Calculated properties

Crystal & Symmetry & Functional & Enthalpy of formation [eV per atom] \\
\hline
LaAu2ZnGe & I-4m2 & DFT-r2SCAN & -0.62 \\